First-principles data

At the DD-RSH-CAM with spin-orbit coupling level, Cs2LiCoCl6 [P-3m1, no. 164] shows a theoretical bandgap difference (lowest direct − fundamental, DD-RSH-CAM) of 0.18 eV. According to DD-RSH-CAM with spin-orbit coupling, ordered TlBr0.5Cl0.5 [R-3m, no. 166] has a theoretical bandgap difference (lowest direct − fundamental, DD-RSH-CAM) of 0.00 eV. At the DD-RSH-CAM with spin-orbit coupling level, Ca2ZnN2 [I4/mmm] shows a theoretical bandgap difference (lowest direct − fundamental, DD-RSH-CAM) of 0.13 eV. According to DD-RSH-CAM with spin-orbit coupling, RbGeCl3 [R3c, no. 161] has a theoretical bandgap difference (lowest direct − fundamental, DD-RSH-CAM) of 0.02 eV. At the DD-RSH-CAM with spin-orbit coupling level, Y3O3BrCl2 [Cmme] shows a theoretical bandgap difference (lowest direct − fundamental, DD-RSH-CAM) of 0.00 eV. According to DD-RSH-CAM with spin-orbit coupling, rock-salt SrS [Fm-3m, no. 225] has a theoretical bandgap difference (lowest direct − fundamental, DD-RSH-CAM) of 0.53 eV. At the DD-RSH-CAM with spin-orbit coupling level, RbCdSb [P63/mmc] shows a theoretical bandgap difference (lowest direct − fundamental, DD-RSH-CAM) of 0.00 eV. According to DD-RSH-CAM with spin-orbit coupling, BaAgAs [P63/mmc] has a theoretical bandgap difference (lowest direct − fundamental, DD-RSH-CAM) of 0.00 eV. At the DD-RSH-CAM with spin-orbit coupling level, Ba4HgCdP4 [Cm] shows a theoretical bandgap difference (lowest direct − fundamental, DD-RSH-CAM) of 0.00 eV. At the DD-RSH-CAM level, ScHCl2 [P6_3/mmc, no. 194] shows a theoretical bandgap difference (lowest direct − fundamental, DD-RSH-CAM) of 0.04 eV. At the DD-RSH-CAM with spin-orbit coupling level, CsAgH2 [R-3c, no. 167] shows a theoretical bandgap difference (lowest direct − fundamental, DD-RSH-CAM) of 0.04 eV. At the DD-RSH-CAM with spin-orbit coupling level, Rb2Sn2O3 [R-3m, no. 166] shows a theoretical bandgap difference (lowest direct − fundamental, DD-RSH-CAM) of 0.00 eV. According to DD-RSH-CAM, zinc-blende MgS has a theoretical bandgap difference (lowest direct − fundamental, DD-RSH-CAM) of 0.00 eV. According to DD-RSH-CAM with spin-orbit coupling, Cs2SiP2 [Ibam, no. 72] has a theoretical bandgap difference (lowest direct − fundamental, DD-RSH-CAM) of 0.37 eV. At the DD-RSH-CAM with spin-orbit coupling level, Sr2ZnO2Br2 [I4/mmm] shows a theoretical bandgap difference (lowest direct − fundamental, DD-RSH-CAM) of 1.42 eV. According to DD-RSH-CAM with spin-orbit coupling, sanbornite (BaSi2O5) has a theoretical bandgap difference (lowest direct − fundamental, DD-RSH-CAM) of 0.15 eV.